Task: estimate the r2SCAN+rVV10 result for fcc Au(100)/orthorhombic SrZrO3(010) (remark: this method failed a lab check: work of separation).
Answer: ideal work of separation 1.15 J m⁻²